Calculated properties

We ran HSE06 on r²SCAN geometries on an O atom (bonded to 1 In and 2 Ga; 3.13 Å from the defect) at an O vacancy (charge +2; the missing O was bonded to 2 Ga and 1 Zn; nearest metals Ga at 1.6 Å, Zn at 1.9 Å, Zn at 2.5 Å, Ga at 2.8 Å and Zn at 3.1 Å) in amorphous InGaZnO4 (remark: such values missed their lab check; a learned potential made the glass; includes a lasting rearrangement of the glass) and found that its C_Q(¹⁷O) is 5.63 MHz.